* silicon carbide (SiC) (C2/c): GGA-PBE average nearest-neighbor distance at the 4-coordinate C site 1.788 Å